Computed values

compound; space group; functional; result
ScNi₃Cu₂; Cmmm, orthorhombic; r2SCAN; "crystallographic density Dx 7.48 g/cm³; decomposition energy (negative if stable) 53 meV/atom; energy of cohesion 4.51 eV atom⁻¹; D(EF) 0.53 per eV per atom"
PbSn7Te8; Fm-3m; r²SCAN+rVV10; "crystallographic density Dx 6.67 g/cm³; decomposition energy (negative if stable) 2 meV/atom; energy of cohesion 3.27 eV atom⁻¹"
In₅Zr₈N₁₁; R3̄m, rhombohedral; r2SCAN; "crystallographic density Dx 6.61 g/cm³; energy of cohesion 5.94 eV atom⁻¹; D(EF) 0.191 per eV per atom"
MnTi₄GeO₁₂; Cmmm, orthorhombic; r²SCAN+U; "crystallographic density Dx 4.68 g/cm³; decomposition energy (negative if stable) 22 meV/atom"